{"compound": "trigonal NbTi2Si3C6", "space_group": "No. 156", "system": "In-on-Ti substitution (site 1 of 2), 1 out of 6", "method": "AM05", "remark": "doubtful: it includes the strain energy of another functional's geometry", "substitution energy E_sub [eV]": 2.20}